When NiRu(BO3)2 (space group R-3) is calculated with r2SCAN+U, the bulk modulus is 185 GPa.
We ran PBEsol on Ga4Si (space group I4/m) and found that its energy of formation is 0.1 eV/atom.
We ran r²SCAN on KLuO2 (space group R-3m) and found that its density is 6.72 g/cm³, its energy above competing phases is -166 meV/atom and its cohesive energy is 5.73 eV/atom.
We ran full matrix elements in PBEsol, on HSE06's bands on Y2TeS2 (space group Immm) (carriers: holes) and found that its hole mobility from full matrix elements is 37 cm²/(V s).